Calculations on an O atom (bonded to 1 Ga and 2 Zn at 1.81 to 1.92 Å) in amorphous InGaZnO4 with a low mass density of 4.75 g cm⁻³ (defect-free, quenched sample 8) with r2SCAN (remark: such values missed their lab check; a learned potential made the glass) yield a NQCC C_Q for ¹⁷O of 3.72 MHz and an asymmetry parameter η of the electric field gradient tensor of 0.28. Calculations on an isolated pair of neutral Br and Tc atoms (lowest electronic state found, relative to the separate atoms) with scalar-relativistic r2SCAN (remark: not checked against measurements) yield an interaction energy at a separation of 0.7 Å of 715.8 eV, an interaction energy at a separation of 0.8 Å of 445.4 eV and an interaction energy at a separation of 0.9 Å of 283.4 eV. With optB88-vdW//rev-vdW-DF2, we obtain for WOI4 adsorbed on Si-terminated tetragonal WSi2(112) (remark: the same calculation in rev-vdW-DF2 missed its lab check on binding energies; the surface itself rearranges; some starts fell apart, so it may be short-lived) an adsorption free energy in the harmonic approximation at 200 °C and 10 Pa of -2.17 eV, an adsorption free energy in the harmonic approximation at 300 °C and 10 Pa of -1.88 eV and an adsorption free energy in the harmonic approximation at 400 °C and 10 Pa of -1.59 eV. Calculations on the Σ3 [1-10] (11 11 -4)_1/(1 1 16)_2 asymmetric tilt boundary in a bcc W bicrystal with RPBE (remark: not checked against measurements) yield a work of separation of 5.40 J/m^2. Calculations on the reaction O-H* + WCl5 → O-WCl4* + HCl at a full inhibitor layer of bis(dimethylamino)dimethylsilane (bound by SiMe2(NMe2)2 + H* → SiC4H12N* + C2H7N; 2.1 per nm²) on amorphous SiO2 surface with an OH density of 4.1 nm⁻² (1.45 nm² cell) with rev-vdW-DF2//r2SCAN+rVV10 (remark: not checked against measurements; an unconfirmed saddle; one patch of a glass that a learned potential made; the slab has a lower form) yield an ETS relative to the separated reactants of 0.23 eV, an energy barrier with respect to the adsorbed state of 1.18 eV and a TS energy on the inhibited surface relative to that on the uninhibited surface, each at its best site of 0.59 eV. Calculations on gaseous SiF2(NH2)2 (name: diaminodifluorosilane) with ωB97M-V//ωB97X-D3(BJ) yield a N 2p contribution to the orbital from which the electron is removed in vertical ionisation of 94 % and an rms radius of the orbital vacated by ionization without geometry relaxation of 1.7 Å. Calculations on a substitutional nitrogen impurity (N_O) in an amorphous oxide of Ga and Zn in the atomic ratio 1:1 (at an O site originally bonded to Ga at 1.83 Å, Zn at 1.97 Å, Zn at 2.07 Å, Zn at 2.31 Å) with DD-PBE0 (remark: a learned potential made the glass; not checked against measurements, and a related check on crystals missed; one site in one model) yield a reaction energy for filling the oxygen vacancy with ½N2 (charge state 0 → -1, Fermi level at the CBM, negative if favorable) of -0.80 eV and a reaction energy for filling the oxygen vacancy with ½N2 (charge state +2 → -1, Fermi level at the CBM, negative if favorable) of -3.75 eV. Calculations on RhZn in Pm-3m with r2SCAN + spin-orbit coupling (remark: not checked against measurements) yield an electron-phonon interaction constant lambda of 0.231, a transport lambda from the Eliashberg transport spectral function, 2∫α²_trF(ω)/ω dω of 0.242 and an Allen-Dynes logarithmic average phonon frequency of 13.9 meV. Calculations on the reaction star-C4* → CCC* + C* on Ni-terminated δ-Ni2Si(100) (axes b < a < c) (star-C4: three bare carbon atoms around a fourth) with r2SCAN+rVV10//rev-vdW-DF2 (remark: the same calculation in rev-vdW-DF2 missed its lab check; the surface itself rearranges) yield an ETS − EIS, with the adsorbed reactant as initial state of 0.73 eV. Calculations on a surface Ta atom (bonded to H and 5 N; 0.5 Å below the adsorbate-free surface's top heavy atom) beside reacted HF (split into F (on Ta) and H (on Ta)) on bare cubic TaN(100), distorted (coverage 0.65 per nm²) with PBEsol ΔSCF on r2SCAN+rVV10 geometries (remark: its lab check passed, but had no case like this; the thin slab distorts; the surface is metastable, as it has a lower form; the slab is probably too thin, so it may be 0.4 eV off; other products may be lower) yield a Ta 4f7/2 CLS relative to the substrate component of -0.36 eV. Calculations on surface-bound MoF3 on (10-11)-oriented hexagonal MoSi2 with silicon termination with detailed balance with unit sticking on RPBE//rev-vdW-DF2 (remark: the same calculation in rev-vdW-DF2 missed its lab check on binding energies; the surface itself rearranges; a bond is so stretched that an adsorbate may be little more than its pieces; some starts fell apart, so it may be short-lived) yield a log10 k_des(200 °C) in s⁻¹ of -9.0, a log10 k_des(300 °C) in s⁻¹ of -4.4 and a log10 k_des(400 °C) in s⁻¹ of -1.2. Calculations on Ru substituting for Mo in free-standing monolayer 2H-MoTe2 with rev-vdW-DF2 (remark: a lower bound, as the guest's own compounds aren't counted; not checked against measurements) yield an E^f[D^0] at the Mo-rich limit, with hcp Ru as the Ru reservoir of 1.15 eV and an E^f[D^0] at the Te-rich limit, with hcp Ru as the Ru reservoir of 0.62 eV.